Er5Si3 (P63/mcm): calculated and measured properties

### Density
| source | value | notes |
|---|---|---|
| r2SCAN+rVV10 | 8.22 g/cm³ | calculated |
| DFT-r2SCAN | 8.12 g/cm³ | calculated |
| lab | 8.267 g/cm³ | X-ray |